Computed values

crystal, symmetry, system, method, remark, result
amorphous oxide with a metal composition of In:Ga:Zn = 2:2:1, -, "O atom (bonded to 2 In and 1 Ga; 2.90 Å from the defect) at interstitial H (charge -1; as H on metal; nearest metals Ga at 1.5 Å, Ga at 2.5 Å, In at 2.6 Å, In at 3.0 Å and In at 3.1 Å)", HSE06 on r2SCAN geometries, such values missed their lab check; a learned potential made the glass; usually not the lowest form at this charge; includes a lasting rearrangement of the glass, ¹⁷O NMR quadrupolar coupling parameter C_Q 5.37 MHz
"second transition state in the aqueous cleavage of the Sn-O bond of Sn(OH)3-OZn(OH)(H2O)2 (a cluster model of an oxide of In, Ga, Zn or Sn, such as IGZO or ITO) by HF with H3O⁺", -, "3 further explicit waters, etchant at 1 mol/L, its parts already together, a path on which the metal first binds the new group; at this point: 2 H transfers", ωB97M-V/SMD//B3LYP-D4, -, Sn-O Wiberg bond order (bond to the leaving group) 0.29; central Sn atomic charge (IAO) 1.97 e; intrinsic atomic orbital (IAO) charge of the departing oxygen -0.86 e
clean Cu(111), -, "dichlorobis(cyclopentadienyl)hafnium adsorbed, 0.88 nm² cell", transition-state theory on r2SCAN+rVV10, -, activation energy for molecular desorption from the Arrhenius equation at 250 °C 0.91 eV; log10 of the desorption prefactor of the molecularly adsorbed species in s⁻¹ at 250 °C 17.2; log10 of the first-order rate constant for molecular desorption in s⁻¹ at 150 °C 6.4; log10 of the first-order rate constant for molecular desorption in s⁻¹ at 250 °C 8.5; log10 of the first-order rate constant for molecular desorption in s⁻¹ at 350 °C 9.9; log10 of the first-order rate constant for molecular desorption in s⁻¹ at 450 °C 10.9
CoSi2, -, "A step (close-packed, with a square microfacet) on the (111) surface, fluorite structure, unreconstructed, terrace ending in a whole Si-Co-Si layer, one layer high, from the vicinal (112) surface with terraces 8.7 Å wide, second lowest-energy edge termination in PBEsol at midway chemical potentials, whose least coordinated atom is Si with 5 neighbours, stoichiometric", DFT (PBEsol), -, decrease in step formation energy per step period upon structural relaxation 63 meV; number of extra broken bonds per step period relative to the terraces (2.76 Å cutoff) 2.67; step-edge repeat length 3.76 Å; step height 3.07 Å
BH₃ on Mo(110) with 10.7 preadsorbed O atoms per nm², -, 1.12 nm² cell, r2SCAN+rVV10//rev-vdW-DF2, the same calculation in rev-vdW-DF2 missed its lab check on clean surfaces; the layer has a lower arrangement that the search missed, adsorbate binding energy (negative = attractive) -2.27 eV; change in adsorption energy relative to the clean surface (positive = weaker binding) 0.91 eV
the reaction Ru(dmbd)(CO)3* + O* → Ru(CH3C(CH)C(CH2)CH3)(CO)3* + OH* on Ru(10-11), -, "dmbd: 2,3-dimethylbutadiene", harmonic transition-state theory on RPBE//rev-vdW-DF2, -, base-10 logarithm of the per-site forward rate constant in s⁻¹ at 200 °C and unit coverages -2.1; base-10 logarithm of the per-site forward rate constant in s⁻¹ at 300 °C and unit coverages 0.7; base-10 logarithm of the per-site forward rate constant in s⁻¹ at 400 °C and unit coverages 2.7; base-10 logarithm of the per-site reverse rate constant in s⁻¹ at 300 °C and unit coverages -0.7
bare W(110), -, "reaction Hf(OtBu)4 → Hf(OtBu)3* + OtBu* (Hf(OtBu)4 = tetrakis(tert-butoxo)hafnium) at a full inhibitor layer of ethanol (bound by EtOH → C2H5O* + ½ H2; 6.7 per nm²), less one molecule per cell,, 1.48 nm² cell, gas at 10 Pa", transition-state theory on optB88-vdW//r2SCAN+rVV10, "not checked against measurements; a higher saddle may lie on the way; an inhibitor lifts off the surface, over an unknown barrier; from a constrained structure, not a true saddle; includes a rearrangement of the surface; the inhibitors move aside, over an unknown barrier; the reference layer relaxed to a lower form; with estimated vibrations", "log10 of the surface reaction rate constant relative to the adsorbed state, k in s⁻¹, T = 250 °C -8.6"
clean monoclinic ZrO₂(1̄11), -, "ordered monolayer of the phosphonic acid C4H11O3P (R-PO(OH)2 → RPO3H* + H*, R = butyl, H* on a surface anion), 4.51 molecules per nm², 2 per cell", optB88-vdW on rev-vdW-DF2 geometries, "not checked against measurements; a proton has passed between the heads, so the equation gives their average form", energy change per molecule on reaction of the gas with the uncoated surface (negative if energy is released) -3.10 eV
tetragonal W₂N (ditungsten nitride), No. 141, copper diffusing interstitially, DFT (r2SCAN), not checked against measurements; the host's order may not be its lowest; the ideal crystal is unstable in this method, "barrier to migration parallel to the (001) plane 2.45 eV; migration barrier in all three dimensions 2.57 eV; highest saddle-point energy along the Cu diffusion path relative to bulk Cu 6.67 eV; true interstitial energy above the ground-state configuration on a host lattice site 0.26 eV; activation energy for migration as a true interstitial, with no stop on a host atom's site 2.31 eV"
an isolated pair of neutral Sb and Bi atoms, -, "lowest electronic state found, relative to the separate atoms", scalar-relativistic PBE0, not checked against measurements, interatomic potential energy U(r) at r = 0.4 Å 9085.5 eV; interatomic potential energy U(r) at r = 0.45 Å 6394.5 eV; interatomic potential energy U(r) at r = 0.5 Å 4660.1 eV; interatomic potential energy U(r) at r = 0.6 Å 2633.2 eV; interatomic potential energy U(r) at r = 0.7 Å 1537.5 eV; interatomic potential energy U(r) at r = 0.8 Å 937.6 eV
"w-GaN(0001) capacitor (Mo(110) electrodes, shorted, V = 0)", -, "8 cation planes thick, bcc Mo strained to fit the film, abrupt single-domain model, planes counted from the interface that the polarization points away from", r2SCAN+rVV10, not checked against measurements, "avg. cation Bader charge, cation plane no. 7 1.61 e; avg. cation Bader charge, cation plane no. 8 1.12 e"
beta-Si3N4, P63/m, "B on Si's site next to C on Si's site, charge 0, spin 1/2, about C1 symmetry, nucleus: N with 3 Si at 1.74 to 1.75 Å, 2.76 Å from the atom with the most spin", PBEsol on HSE06 geometries, -, a_iso(¹⁴N) 5.34 MHz; ¹⁴N anisotropic hyperfine constant b (A∥ = a + 2b) 4.93 MHz; quadrupolar coupling constant CQ for nitrogen-14 -1.59 MHz; site spin magnetisation (Voronoi-cell integration) 0.092 electrons
CH₃CHCH₂* → CH₂CHCH₂* + H* step on the Ni-terminated δ-Ni₂Si(100) slab (axes b < a < c), -, -, rev-vdW-DF2, this method missed its lab check, energy barrier for the surface reaction from the adsorbed initial state 0.67 eV; TS energy vs. gas-phase reactant -0.71 eV
a-SiO₂ with an OH site density of 4.1 sites/nm², -, "reaction O-H* + AlMe2(OiPr) → O-AlMe2* + iPrOH (AlMe2(OiPr) = isopropoxodimethylaluminium) at a full inhibitor layer of bis(dimethylamino)dimethylsilane (bound by SiMe2(NMe2)2 + H* → SiC4H12N* + C2H7N; 2.1 per nm²), 1.45 nm² cell", r2SCAN+rVV10, not checked against measurements; one patch of a glass that a learned potential made; the slab has a lower form; the top may be a constrained point on the way into the layer, transition-state energy relative to the separated reactants -0.77 eV
clean Pt(111), -, "one impact of a neutral 14.3 eV Xe atom, incident at 45° from the normal, on a line that passes 1.63 Å from Pt at the top and 1.95 Å from Pt at the top, slab at 0 K, at the moment of the greatest force on the projectile", r2SCAN molecular dynamics, "one trajectory, not a mean", force on the incident particle 14.7 eV/Å; distance r from the incident particle to the nearest Pt atom 2.14 Å; depth of the impinging particle referenced to the topmost atom of the host (positive downwards) -1.57 Å; Ek(projectile) 8.12 eV
amorphous oxide with a metal composition of In:Ga:Zn = 1:3:6, -, "O atom (bonded to 1 Ga and 2 Zn; 1.71 Å from the defect) at interstitial H (charge +1; as a hydroxyl; nearest metals Zn at 2.4 Å, Ga at 2.4 Å, Ga at 2.5 Å, Ga at 2.5 Å and Zn at 2.6 Å)", HSE06 on r2SCAN geometries, such values missed their lab check; a learned potential made the glass; includes a lasting rearrangement of the glass, ¹⁷O NMR quadrupolar coupling parameter C_Q 5.15 MHz
monoclinic YAl₃N₄, No. 8, "arsenic at an interstitial site, an ordered alloy", DD-RSH-CAM, this charge state isn't settled, "shortest As–N bond length, q = +3 1.87 Å; shortest As–N bond length, q = +1 1.87 Å; shortest As–N bond length, q = 0 1.83 Å; shortest As–N bond length, q = -2 1.97 Å"
"1T-PtS₂ monolayer, free-standing, with one top-side S point vacancy and one Ta atom", -, -, rev-vdW-DF2 on r2SCAN+rVV10 geometries, the same calculation in r2SCAN+rVV10 missed its lab check; may not be converged, penetration transition-state energy vs. free atom -4.22 eV
cubic TiC (titanium carbide), No. 225, "nickel diffusion via vacancies, on C's site, paired with a vacancy of C, rich limits set by the pure elements or spontaneous vacancies, ignoring other compounds", DFT (r2SCAN), this method missed its lab check; diffusion in real samples may be far faster, Q with thermal equilibrium vacancies (Ti-rich limit) 2.15 eV; Q with thermal equilibrium vacancies (C-rich limit) 2.94 eV
a-InGaZnO₄ (cooling rate 270 K/ps), -, "O atom (bonded to 3 In; 3.84 Å from the defect) at interstitial H (charge +1; as a hydroxyl; nearest metals Ga at 2.3 Å, In at 2.5 Å, Ga at 2.5 Å, Zn at 2.6 Å and Ga at 2.7 Å)", DFT (r2SCAN), "not checked against measurements; a learned potential made the glass; without the cell's charged background, about 0.2 eV higher per unit of positive charge; with the core hole its sign may differ", "O 1s binding energy shift in the initial-state approximation, relative to the O mean in the pristine film -0.11 eV; initial-state chemical shift of the O 1s XPS binding energy from the same atom's defect-free value 0.16 eV"
dissociation of adsorbed CH₂CHCHCH₂ into adsorbed CH₂CHCHCH and H on the N/Ti-terminated TiN(100) surface, -, -, optB88-vdW//rev-vdW-DF2, the same calculation in rev-vdW-DF2 missed its lab check, energy barrier for the surface reaction from the adsorbed initial state 2.03 eV; TS energy vs. gas-phase reactant 0.79 eV
substitutional P on the Co site at the CSL interface of B20-type CoSi(001) against O-terminated α-quartz SiO₂(0001), -, "one solute atom per 1.54 nm², matched at 8:7 surface cells, rotated by 0°, SiO2 strained by 2.9% and 1.8%", DFT (PBEsol), "not checked against measurements; an idealized interface, with no sites tried inside the SiO2; the partner has distorted; the host has moments that may be an artifact; the interface was relaxed in a higher electronic state; the solute relaxes over 1 Å off that site", energy of the solute at its most stable segregation site minus that on a substitutional site in bulk CoSi -4.91 eV
a-Al₂O₃ with an OH site density of 7.2 sites/nm², -, "reaction O-H* + B2H6 → O-B2H5* + H2, 1.11 nm² cell, gas at 10 Pa", transition-state theory on r2SCAN+rVV10, this method missed its lab check on sticking probabilities; a higher saddle may lie on the way; includes a surface proton's move; one patch of a glass that a learned potential made; other bonds change too; the slab has a lower form, "Arrhenius activation energy Ea with the adsorbed state as initial state, T = 250 °C 0.68 eV; log10 of the frequency factor for reaction of the adsorbed molecule in s⁻¹ at 250 °C 11.7; log10 of the surface reaction rate constant relative to the adsorbed state, k in s⁻¹, T = 250 °C 5.2"
one oxygen atom introduced into the amorphous Al₆₀Ti₄₀ structure, -, "in one cell, at the highest saddle of the easiest endless path, with nearby atoms Al 1.89, Ti 2.00, Ti 2.00, Al 2.04 Å away, without zero-point energy", DFT (r2SCAN), not checked against measurements; for H in metallic glasses such barriers are mostly above the measured ones; a learned potential made the glass, Ea per atom for permeation from triplet O₂(g) -2.94 eV; activation energy for diffusion 1.83 eV